Calculated properties

BaSrMgSe3 (Pnma), T = 600 K by r2SCAN+rVV10 -> lattice thermal conductivity within one 100 nm grain (a) 0.77 W/(m K), lattice thermal conductivity within one 100 nm grain (b) 1.0 W/(m K), lattice thermal conductivity within one 100 nm grain (c) 0.63 W/(m K)
BaCu(PO4)F (P212121), T = 600 K by r²SCAN -> lattice thermal conductivity within one 100 nm grain (a) 0.82 W/(m K), lattice thermal conductivity within one 100 nm grain (b) 1.2 W/(m K), lattice thermal conductivity within one 100 nm grain (c) 1.1 W/(m K)
NaGaGe2O6 clinopyroxene, T = 600 K by r²SCAN -> lattice thermal conductivity within one 100 nm grain (a) 1.6 W/(m K), lattice thermal conductivity within one 100 nm grain (b) 1.9 W/(m K), lattice thermal conductivity within one 100 nm grain (c) 2.4 W/(m K)
Ag3NbTe2Se2 (Cmm2), T = 600 K by r2SCAN+rVV10 -> lattice thermal conductivity within one 100 nm grain (a) 0.58 W/(m K), lattice thermal conductivity within one 100 nm grain (b) 0.62 W/(m K), lattice thermal conductivity within one 100 nm grain (c) 0.60 W/(m K)
Zn2Al2S5 (P21), T = 600 K by r²SCAN -> lattice thermal conductivity within one 100 nm grain (a) 2.0 W/(m K), lattice thermal conductivity within one 100 nm grain (b) 2.6 W/(m K), lattice thermal conductivity within one 100 nm grain (c) 1.9 W/(m K)
chalcopyrite BeGeN2, T = 600 K by r²SCAN -> lattice thermal conductivity within one 100 nm grain (a) 16 W/(m K), lattice thermal conductivity within one 100 nm grain (b) 16 W/(m K), lattice thermal conductivity within one 100 nm grain (c) 18 W/(m K)
AgAlSiS4 (I-4), at 300 K by r²SCAN -> lattice thermal conductivity within one 100 nm grain (a) 1.4 W/(m K), lattice thermal conductivity within one 100 nm grain (b) 1.4 W/(m K), lattice thermal conductivity within one 100 nm grain (c) 1.6 W/(m K)
Co3B7O13I (R3c), T = 300 K by r2SCAN+U -> lattice thermal conductivity within one 100 nm grain (a) 4.0 W/(m K), lattice thermal conductivity within one 100 nm grain (b) 4.0 W/(m K), lattice thermal conductivity within one 100 nm grain (c) 4.5 W/(m K)
Li3Sc(BO3)2 (P21/c), T = 300 K by r²SCAN -> lattice thermal conductivity within one 100 nm grain (a) 4.6 W/(m K), lattice thermal conductivity within one 100 nm grain (b) 3.7 W/(m K), lattice thermal conductivity within one 100 nm grain (c) 3.9 W/(m K)
NaSi2N3 (Cmc21), T = 300 K by r²SCAN -> lattice thermal conductivity within one 100 nm grain (a) 15 W/(m K), lattice thermal conductivity within one 100 nm grain (b) 15 W/(m K), lattice thermal conductivity within one 100 nm grain (c) 18 W/(m K)
Zn2VN3 (Cmc21), T = 300 K by r²SCAN -> lattice thermal conductivity within one 100 nm grain (a) 8.5 W/(m K), lattice thermal conductivity within one 100 nm grain (b) 8.8 W/(m K), lattice thermal conductivity within one 100 nm grain (c) 10 W/(m K)
YScN2 (R-3m), T = 300 K by r²SCAN -> lattice thermal conductivity within one 100 nm grain (a) 11 W/(m K), lattice thermal conductivity within one 100 nm grain (b) 11 W/(m K), lattice thermal conductivity within one 100 nm grain (c) 8.7 W/(m K)
GaRuF6 (R-3), at 300 K by r²SCAN -> lattice thermal conductivity within one 100 nm grain (a) 7.8 W/(m K), lattice thermal conductivity within one 100 nm grain (b) 7.8 W/(m K), lattice thermal conductivity within one 100 nm grain (c) 11 W/(m K)
NdBO3 (Pnma), at 300 K by r²SCAN -> lattice thermal conductivity within one 100 nm grain (a) 2.7 W/(m K), lattice thermal conductivity within one 100 nm grain (b) 3.1 W/(m K), lattice thermal conductivity within one 100 nm grain (c) 3.0 W/(m K)
CoSF (P2/m), T = 300 K by r²SCAN -> lattice thermal conductivity within one 100 nm grain (a) 5.0 W/(m K), lattice thermal conductivity within one 100 nm grain (b) 10 W/(m K), lattice thermal conductivity within one 100 nm grain (c) 3.5 W/(m K)
Ba2La4CuPtO10 (Cmmm), T = 300 K by r²SCAN -> lattice thermal conductivity within one 100 nm grain (a) 2.1 W/(m K), lattice thermal conductivity within one 100 nm grain (b) 2.0 W/(m K), lattice thermal conductivity within one 100 nm grain (c) 2.4 W/(m K)